{"compound": "4H-carborundum", "system": "N in an interstitial position, 4H polytype, -1 charge state, defect concentration 1×10²⁰ cm⁻³, free-carrier scattering neglected", "method": "PBEsol (partly with r²SCAN force constants) + T-matrix and Boltzmann transport", "remark": "the same calculation in r2SCAN missed its lab check on dopants that give free carriers; the defect's scattering is probably a little low; from a small supercell, whose images affect the defect strongly", "κ_lat perpendicular to c at 300 K [W/m·K]": 163, "κL ∥ c at 300 K [W/m·K]": 152}
{"compound": "MgZn3Se4", "space_group": "P-43m", "system": "Zr on Mg's site, an ordered alloy", "method": "r²SCAN with HSE06 band edges", "zero-phonon energy for hole capture at a centre of charge +1 [eV]": 1.57, "reorganisation energy λ for hole capture by a centre of charge +1 [eV]": 0.33, "mean phonon energy ħω for hole capture at q = +1 [meV]": 24, "lower bound on the HR factor for hole capture at charge +1": 13.7, "classical barrier ΔEb for non-radiative hole capture in the +1 charge state [eV]": 1.19, "emission FWHM at 300 K for hole capture in charge state +1 [eV]": 0.32}
{"compound": "c-indium sesquioxide", "system": "N-on-O substitution next to a Mg-on-In substitution, charge +1, spin 1/2, on the In site with 6 O at a mean 2.19 Å, about C1 symmetry, nucleus: O with 1 Mg at 2.03 Å and 3 In at 2.13 to 2.23 Å, 3.16 Å from the atom with the most spin", "method": "PBEsol on HSE06 geometries", "¹⁷O isotropic hyperfine coupling constant [MHz]": -6.37, "¹⁷O anisotropic hfi parameter (A∥ − a)/2 [MHz]": -4.03, "¹⁷O NQCC [MHz]": 3.37, "net spin within the atom's Voronoi cell [electrons]": 0.026}
{"compound": "In-Ga-O in the amorphous phase (In:Ga at. ratio 1:5)", "system": "Ga atom (bonded to 4 O; 2.31 Å from the defect) at interstitial H (charge -1; as a hydroxyl; nearest metals Ga at 2.3 Å, Ga at 2.6 Å, In at 2.7 Å, Ga at 2.8 Å and Ga at 3.1 Å)", "method": "LAK on r²SCAN geometries", "remark": "such values missed their lab check; a learned potential made the glass; metals trap two of the electrons, and in HSE06 such forms are almost never as stable as charge +1", "⁷¹Ga quadrupole coupling constant (C_Q) [MHz]": 16.6}